First-principles data

According to PET-OMat-S (machine-learned potential), CuIrW$_2$ (No. 25) (remark: without LO-TO splitting) has a highest optical phonon frequency at Γ of 219 1/cm.
According to PET-OMAD-S (machine-learned potential), zincblende BeS (remark: without LO-TO splitting) has a highest optical phonon frequency at Γ of 574 1/cm.
At the rSCAN level, Mo$_2$TaB$_6$ (No. 166) shows a formation enthalpy of -0.43 eV/atom.
At the r2SCAN+D3(BJ) level, 1T-SnS$_2$ (P = 1.5 GPa) shows a volume per atom of 21.9 Å^3/atom.